Calculated properties

- zero-bias junction of FE Hf₀.₅Zr₀.₅O₂(001) (Pca2_1) with Nb-terminated NbN(111) on both sides, 8 cation planes thick, ordered alloy, rock-salt NbN strained to fit the film, abrupt single-domain model, polarization counted from cubic fluorite, polarized from bottom to top, with one O moved from the film's outermost layer into the electrode at the bottom interface, one per 79 Å², neutral cell: PBEsol with a finer k-mesh on r2SCAN+rVV10 geometries (remark: the same calculation in r2SCAN+rVV10 missed its lab check; an electrode reconstructed; the defect may be spread over several sites) ΔE for O transfer (film → electrode) 0.55 eV
- amorphous Ga-Zn oxide (Ga:Zn = 1:1), O atom (bonded to 2 Ga and 2 Zn at 1.88 to 2.11 Å), defect-free, quenched sample 3: HSE06 on r2SCAN geometries (remark: such values missed their lab check; a learned potential made the glass; the sign means little, as η is near 1) ¹⁷O quadrupole coupling constant (C_Q) -2.46 MHz
- alpha-cristobalite SiO₂ (101) surface carrying 4.9 × 10¹⁴ single silanols/cm², band of the bend of OH bonded to Si (mixed with the Si-O stretch of OH bonded to Si; motion of the slab's own bonds; 6 modes per cell) at the reacting site after the step O-SiMe3* + WF6 → O-WF5* + SiMe3F (earlier: SiMe3(NMe2) binds at O-H and loses NMe2 as HNMe2), in-plane cell area of 1.6 nm²: GGA-PBEsol (remark: not checked against measurements; the product may have lower forms; rough, from few k-points) total in-plane IR intensity per cell (both components added) 850 km/mol
- (Ga, Lu)-codoped w-AlN with Ga on 8.33% and Lu on 8.33% of cation sites, no applied stress, one quasirandom Al₄₀Ga₄Lu₄N₄₈ supercell, single-domain homogeneous reversal by way of the h-BN-type structure: r2SCAN+rVV10 mean distance moved by the anions relative to the cations 1.182 Å, path-averaged dynamical charge of the anion -2.97 e
- aqueous cleavage of the Sn-O bond of Sn(CH3)(OH)2-OSn(OH)2CH3 (a cluster model of a tin-oxo resist) by water, hydrolysis in pure water, 3 additional explicit water molecules: ωB97M-V/SMD//B3LYP-D4 (remark: this method missed its lab check; the metal has fewer neighbors than in many solids, so may react far more easily than its film; the metal may hold too few waters; ωB97M-V's barriers on metals are below measured ones; forms with a further bridge, which can be much lower, were left out) gas-phase electronic energy term in the Gibbs free energy barrier ΔG‡ at 25 °C 33.4 kJ mol⁻¹, contribution of implicit solvation to the free energy of activation at 25 °C -12.7 kJ mol⁻¹, contribution of the zero-point energy change to the free energy of activation at 25 °C -2.9 kJ mol⁻¹, finite-temperature enthalpy correction to the Gibbs free energy barrier (without ZPVE) at 25 °C -2.3 kJ mol⁻¹, entropic contribution (−TΔS‡) to the Gibbs free energy of activation at 25 °C 4.2 kJ mol⁻¹
- In₃AlAs₄ (P4̄3m), Bi substituting for In, ordered alloy: DD-RSH-CAM (remark: spin-orbit coupling matters here, and is left out) transition level ε(2+/+) measured from the VBM 0.36 eV, transition level ε(2+/+) measured down from the CBM 0.80 eV, transition level ε(+/0) measured from the VBM 0.79 eV, transition level ε(+/0) measured down from the CBM 0.36 eV
- gaseous isocyanic acid (HNCO), N atom (bonded to H and C), isolated gas-phase molecule: all-electron r2SCAN ΔSCF on r2SCAN+rVV10 geometries ΔBE(N 1s) vs. gas-phase NH₃ (reference N bonded to 3 H) 0.89 eV
- a-GeO₂, one H2O molecule, at one cell's bottleneck, in a ring of 9 Ge and 9 O atoms, centred 2.26 Å from the nearest atom of the undisturbed glass, closest contact H to O 1.86 Å, at the transition state: r2SCAN+rVV10 (remark: a learned potential made the glass; a lower path may be missing) Bader charge q_mol of the molecule 0.01 e, maximum bond length in the molecule 0.974 Å, maximum host-atom displacement 0.37 Å, distortion energy of the glass matrix 0.29 eV
- reaction TiCpCl* → TiCl* + (Cp)* on Si/Ti-terminated C54-TiSi2(131) (axes a < b < c): harmonic transition-state theory on r2SCAN+rVV10//rev-vdW-DF2 (remark: the same calculation in rev-vdW-DF2 missed its lab check on barriers; the saddle has no imaginary mode on a rigid slab; the surface itself rearranges; DFT didn't follow the whole path) log10 of the forward rate coefficient in s⁻¹ at 200 °C -2.8, log10 of the forward rate coefficient in s⁻¹ at 300 °C -0.1, log10 of the forward rate coefficient in s⁻¹ at 400 °C 1.8, log10(k_rev/s⁻¹) at 300 °C, per site at unit coverages 8.3
- first intermediate along the pathway for aqueous Ti–O cleavage by H₃PO₄ in TiO₂ modeled as the TiF₃-OTi(OH)₃ cluster, 3 further explicit waters, etchant at 1 mol/L, a path on which the metal first binds the new group; at this point: with the bond whole and a new group other than water on the metal: ωB97M-V/SMD//B3LYP-D4 Ti-O Wiberg bond order (bond to the leaving group) 0.68
- thermal MoSi₂ ALD on Si-terminated hexagonal MoSi₂(101̄1) using a MoCl₅/SiH₃CH₃ pulse sequence, doses: 10 Pa for 2 s then 100 Pa for 10 s, with 5 s purges: a mean-field microkinetic model on RPBE//rev-vdW-DF2 (worse than guessing on published processes) (remark: this model missed its lab check; some by-products' volatility is assumed; saturation is unsure, as dense layers rebuild the surface; etching; that may be false, as this functional puts deposition too far uphill; the amount may depend on the film's assumed reach) net per-cycle Mo growth at 400 °C -5.0 atoms/nm², net per-cycle Si growth at 400 °C -10 atoms/nm²
- Ga,P-codoped polar orthorhombic Hf₀.₅Zr₀.₅O₂ (Pca2₁) with 6.25% Ga and 6.25% P on the cation sites, no applied stress, one SQS realization with cell contents Hf₁₄Zr₁₄Ga₂P₂O₆₄: r2SCAN meta-GGA (remark: not checked against measurements) mean optical dielectric constant 4.67
- bare InP(110), reaction H2 → H* + H* (dissociative adsorption), 1.47 nm² cell: transition-state theory on rev-vdW-DF2//r2SCAN+rVV10 (remark: r2SCAN+rVV10 missed its lab check on barriers) log10 of the reaction rate per free site in s⁻¹ from the gas at 1 Torr and 100 °C -14.5, log10 of the reaction rate per free site in s⁻¹ from the gas at 1 Torr and 200 °C -10.6, log10 of the reaction rate per free site in s⁻¹ from the gas at 1 Torr and 300 °C -8.1, log10 of the reaction rate per free site in s⁻¹ from the gas at 1 Torr and 400 °C -6.2
- SiHCl₃(ads) on clean Pt(111), coverage 0.94 per nm², reacted: split into SiCl3 (on Pt) and H (on Pt), 1 Si-H bond opened: vdW-DF2 (remark: the same calculation in r2SCAN+rVV10 missed its lab check; other products may be lower) energy change on reactive adsorption of the gas-phase molecule (negative if exothermic) -1.34 eV
- Ga on Zr's site in amorphous ZrB2, mean over sites: PBEsol on r2SCAN geometries (remark: not checked against measurements; a learned potential made the glass) site-substitution energy against elemental bulk Ga and Zr 2.68 eV
- SiC (P63mc), recoiling C atom, 4H polytype, on one of the polytype's inequivalent sites, bonded to 4 Si, 192-atom cell at 0 K, kicked about 3° off [10-10], 59° from pointing at a bonded neighbour, on a line that passes 0.7 Å from the Si atom 3.5 Å ahead, one trajectory after a recoil of 32.6 eV: r2SCAN meta-GGA (remark: not checked against measurements; run without spin, though a magnetic state lies lower) stored defect energy after relaxation 11.71 eV